First-principles data

AuK$_{5}$O$_{2}$Te (#123) was studied in DFT-HSE06, where its lowest optical phonon at the zone centre (negative if imaginary) equals 60.41 cm⁻¹. BaPtSn3 (I4mm) was studied in DFT-HSE06, where its lowest optical phonon at the zone centre (negative if imaginary) equals 64.50 cm⁻¹.